DFT results

Crystal & Space group & System & Method & Atomic volume [A^3/atom] \\
\hline
tetragonal GeZr4O10 & #139 & at 4 GPa & rigid-ion Morse (force field) & 10.5 \\
TiSnO4 & P63mc & - & DFT-PBEsol & 26.6 \\